Computed values

1. Ca₂Pd₃Ag in R3̄m: DFT-LDA electronic DOS in a window of about ±0.2 eV centered on the Fermi energy 0.432 states/eV per atom
2. D022 VNi3 in I4/mmm, +3.38% shear strain between [100] and [001]: HSE06 hybrid DFT electronic DOS in a window of about ±0.2 eV centered on the Fermi energy 0.356 states/eV per atom, average Fermi velocity 4.598 10⁵ m/s, strain energy Es 5.397 meV atom⁻¹, shear stress σs 4.759 GPa
3. VFe₃ in Pm3̄m: DFT (PBEsol) (remark: doubtful) electronic DOS in a window of about ±0.2 eV centered on the Fermi energy 0.949 states/eV per atom, average Fermi velocity 3.677 10⁵ m/s, degree of spin polarisation around EF -35.03 %, largest atomic spin magnetic moment 1.091 μ_B
4. ScPt₅P in P4/mmm: OFR2 electronic DOS in a window of about ±0.2 eV centered on the Fermi energy 0.206 states/eV per atom
5. CrGeS₂ in R3̄m, keeping the CrSnS₂ lattice: HSE12s electronic DOS in a window of about ±0.2 eV centered on the Fermi energy 0.226 states/eV per atom, degree of spin polarisation around EF 34.63 %, largest atomic spin magnetic moment 3.024 μ_B
6. RuPt in P4/mmm, +5.4% shear strain between [100] and [001]: DFT (PBEsol) electronic DOS in a window of about ±0.2 eV centered on the Fermi energy 1.361 states/eV per atom, average Fermi velocity 4.724 10⁵ m/s, strain energy Es 29.49 meV atom⁻¹, shear stress σs 12.04 GPa
7. HfAlSi in P3₂12: DFT-LDA electronic DOS in a window of about ±0.2 eV centered on the Fermi energy 0.803 states/eV per atom
8. YCo3B2 in P6/mmm, at 10 GPa: TM electronic DOS in a window of about ±0.2 eV centered on the Fermi energy 0.517 states/eV per atom